According to optB88-vdW//r2SCAN+rVV10, a full inhibitor layer of benzaldehyde (bound by benzaldehyde → C7H5O* + ½ H2) on bare Ru(0001) (1.57 nm² cell, 2.5 molecules per nm²) (remark: r2SCAN+rVV10 missed its lab check on layers' densities and losses) has a mean reaction energy per molecule of -2.23 eV and a reaction energy of putting back the most weakly held molecule of -1.25 eV.
According to optB88-vdW//r2SCAN+rVV10, a full inhibitor layer of 2,2,6,6-tetramethyl-3,5-heptanedione (enol) (bound by Hthd → C11H19O2* + ½ H2) on bare copper(111) (inhibitor coverage 1.3 nm⁻² (molecules), 1.48 nm² cell) (remark: r2SCAN+rVV10 missed its lab check on layers' densities and losses) has a mean reaction energy per molecule of -0.70 eV and a reaction energy of putting back the most weakly held molecule of -0.72 eV.
At the HSE06-D3(BJ)//r2SCAN+rVV10 level, a full inhibitor layer of pinacolborane (bound by HBpin + H* → BC6H12O2* + H2) on a-Si₃N₄ slab terminated by NH₂ (4.3 nm⁻²) and NH (4.3 nm⁻²) (inhibitor coverage 1.7 nm⁻² (molecules), 1.16 nm² cell) (remark: r2SCAN+rVV10 missed its lab check on layers' densities and losses; one patch of a glass that a learned potential made; the slab has a lower form) shows a mean reaction energy per molecule of -1.25 eV and a reaction energy of putting back the most weakly held molecule of -1.27 eV.
According to optB88-vdW//r2SCAN+rVV10, a full inhibitor layer of butanethiol (bound by BuSH + OH* → C4H9S* + H2O) on a-SiO₂ (4.1 OH/nm²) (inhibitor coverage 3.4 nm⁻² (molecules), 1.45 nm² cell) (remark: r2SCAN+rVV10 missed its lab check on layers' densities and losses; one patch of a glass that a learned potential made; the full layer is unfavourable at 200 °C and 100 Pa; the slab has a lower form; this layer may not form) has a mean reaction energy per molecule of 0.17 eV and a reaction energy of putting back the most weakly held molecule of 0.51 eV.
At the ωB97M-V//r2SCAN+rVV10 level, a full inhibitor layer of pivalic acid (bound by tBuCOOH + OH* → C5H9O2* + H2O) on a-HfO₂ (6.7 OH/nm²) (inhibitor coverage 3.3 nm⁻² (molecules), 1.19 nm² cell) (remark: r2SCAN+rVV10 missed its lab check on layers' densities and losses; one patch of a glass that a learned potential made) shows a mean reaction energy per molecule of -0.86 eV and a reaction energy of putting back the most weakly held molecule of -0.80 eV.
According to optB88-vdW//r2SCAN+rVV10, a full inhibitor layer of bis(dimethylamino)dimethylsilane (bound by SiMe2(NMe2)2 + H* → SiC4H12N* + C2H7N) on hydroxylated m-ZrO₂(1̄11) with 4.5 bridging OH/nm² (inhibitor coverage 2.3 nm⁻² (molecules), 1.33 nm² cell) (remark: r2SCAN+rVV10 missed its lab check on layers' densities and losses) has a mean reaction energy per molecule of -1.64 eV and a reaction energy of putting back the most weakly held molecule of -1.59 eV.
At the rev-vdW-DF2//r2SCAN+rVV10 level, a full inhibitor layer of methanesulfonic acid (bound by MeSO3H + OH* → CH3SO3* + H2O) on a-Al₂O₃ (7.2 OH/nm²) (inhibitor coverage 3.6 nm⁻² (molecules), 1.11 nm² cell) (remark: r2SCAN+rVV10 missed its lab check on layers' densities and losses; one patch of a glass that a learned potential made; the slab has a lower form) shows a mean reaction energy per molecule of -0.88 eV and a reaction energy of putting back the most weakly held molecule of -0.54 eV.
According to RPBE//r2SCAN+rVV10, a full inhibitor layer of trichloro(propyl)silane (bound by Si(nPr)Cl3 → SiC3H7* + 3 Cl*) on bare W(110) (1.48 nm² cell, 1.3 molecules per nm²) (remark: r2SCAN+rVV10 missed its lab check on layers' densities and losses) has a mean reaction energy per molecule of -2.90 eV and a reaction energy of putting back the most weakly held molecule of -2.88 eV.